- cubic Cu1 In1 Sc1 in F-43m, on the lattice of ScZnIn: HSE12s computed energy gap 0.0 eV
- trigonal As1 Ca1 Mo1 O6 in P312, on the lattice of BaMoAsO6: HSE computed energy gap 0.0 eV
- hexagonal vanadium(II) selenide (VSe) in P-6m2: PBEsol+SOC computed energy gap 0.0 eV
- MoN2 in P-6m2, -3% biaxial strain in the (0001) plane, other dimensions held: B1WC computed energy gap 1.8 eV
- tetragonal Al1 Hf1 Pd2 in I4/mmm: HSE computed energy gap 0.0 eV; vs experiment: Al1 Hf1 Pd2 (L2_1, Fm-3m): band gap = 0 eV (a metal, no gap)
- orthorhombic Ag1 Br1 C1 O1 in Pmn2_1: MGGAC computed energy gap 3.3 eV
- KNa2LaI6 in R3, +1.5% biaxial strain in the (0001) plane: HSE computed energy gap 4.5 eV
- trigonal Al1 N2 Sc1 in P3m1, +2% biaxial strain in the (11-20) plane, other dimensions held: HSE computed energy gap 4.2 eV
- cubic Cr1 Mn1 Nb2 in Fm-3m: HSEsol computed energy gap 0.0 eV
- rhombohedral Se1 Te1 Zn2 in R3m: PBEsol+D3 computed energy gap 0.5 eV; vs experiment: ZnSe0.5Te0.5 (alloy, F-43m): band gap = 2.12 eV
- orthorhombic N2 Ti1 Zr1 in Pmmn: HSE computed energy gap 0.0 eV
- orthorhombic Re2 S2 Se1 Te1 in Imm2: GGA-PBEsol computed energy gap 0.0 eV